{"formula": "monoclinic Co5Ir", "sg": "C2/m, No. 12", "xc": "GGA-PBEsol", "mean current spin polarization ⟨P⟩ (e-ph scattering only) [%]": 30, "largest phonon-limited transport spin polarisation along any direction [%]": 45, "magnitude of the mean phonon-limited current spin polarization [%]": 30, "intrinsic (phonon-limited) resistivity along the easy transport direction at 300 K [μΩ·cm]": 14.26}
{"formula": "hexagonal LuMn3B2", "sg": "P6/mmm, No. 191", "xc": "GGA-PBEsol", "mean current spin polarization ⟨P⟩ (e-ph scattering only) [%]": 7, "largest phonon-limited transport spin polarisation along any direction [%]": 45, "magnitude of the mean phonon-limited current spin polarization [%]": 7, "intrinsic (phonon-limited) resistivity along the easy transport direction at 300 K [μΩ·cm]": 18.82}
{"formula": "tetragonal CoNiPt2", "sg": "P4/mmm, No. 123", "xc": "GGA-PBEsol", "mean current spin polarization ⟨P⟩ (e-ph scattering only) [%]": 73, "largest phonon-limited transport spin polarisation along any direction [%]": 79, "magnitude of the mean phonon-limited current spin polarization [%]": 73, "intrinsic (phonon-limited) resistivity along the easy transport direction at 300 K [μΩ·cm]": 3.89}
{"formula": "rhombohedral Fe2Co4GaSi", "sg": "R-3m, No. 166", "xc": "GGA-PBEsol", "mean current spin polarization ⟨P⟩ (e-ph scattering only) [%]": 80, "largest phonon-limited transport spin polarisation along any direction [%]": 82, "magnitude of the mean phonon-limited current spin polarization [%]": 80, "intrinsic (phonon-limited) resistivity along the easy transport direction at 300 K [μΩ·cm]": 6.15}